Within EAM (force field), Fe5PtNi6 (space group Cmmm) is found to have a Voigt–Reuss–Hill shear modulus of 55.32 GPa, a polycrystalline Young's modulus (Hill) of 148.6 GPa, a Poisson's ratio (Hill) of 0.343, a polycrystalline longitudinal elastic wave velocity v<sub>l</sub> of 4.787 km/s, a polycrystalline transverse sound velocity of 2.337 km/s and a Θ<sub>D</sub> (elastic) of 348.4 K.